A (001) slab of B20 GaPt (5.0 Å film) was studied in vdW-DF (remark: doubtful), where its density of states within about 0.2 eV of the Fermi level equals 0.485 states/eV per atom.

Within DFT-PBE, the (11-20) surface of BaHfO2 (R3m) (7.3 Å film) is found to have a density of states within about 0.2 eV of the Fermi level of 0.681 states/eV per atom.